Computed values

We ran SOGGA on Ti substituting for In in beta-InSe (P63/mmc) (1 in 16) (remark: doubtful: it includes the strain energy of another functional's geometry) and found that its substitution energy is 0.41 eV.
When Hf$_4$Mn$_2$Fe$_3$Co$_3$ (No. 2) is calculated with r2SCAN (remark: doubtful), the formation energy is -0.29 eV/atom.
When Na$_6$Np$_2$O$_7$N (No. 1) (far pair) is calculated with MS-B86bl, the net spin moment of the cell is 6 μB and the largest spin moment on one atom is 1.966 μB.
We ran r²SCAN+D3(BJ)+SOC on a neutral In vacancy (site 1 of 3) in ordered In$_{0.75}$Ga$_{0.25}$P$_{0.5}$Sb$_{0.5}$ (No. 6) (32-atom cell) and found that its density of states within about 0.4 eV of the Fermi level is 0.163 states/eV per atom.
We ran r2SCAN on FrHPo (0 1 0) (No. 38) (9.4 Å film) (remark: doubtful) and found that its work function is 3.21 eV.
When a neutral Ti antisite on the W site in W$_2$TiMoTe$_8$ (No. 187) (36-atom cell) is calculated with r²SCAN+rVV10, the mean outward shift of the defect site's first shell of neighbours is 0.022 Å and the largest shift of a host atom is 0.036 Å.
We ran HSE06+D3(BJ) on 1T-TaSe$_2$ (No. 164) and found that its density of states within about 0.4 eV of the Fermi level is 0.384 states/eV per atom.
When Mn-site vanadium (site 1 of 3) in MnGa (No. 166) (1 in 13) is calculated with PBEsol+DMFT, the largest lasting moment of a d shell in the paramagnet is 2.768 μB and the largest instantaneous moment of a d shell is 3.150 μB.